Simulation summary

We ran DFT (r2SCAN) on NaLa2Os3O11 in Pn-3 and found that its enthalpy of formation is -1.98 eV per atom.

We ran DFT (r2SCAN) on Ca2FeRh4B4 in Fmmm and found that its enthalpy of formation is -0.58 eV per atom.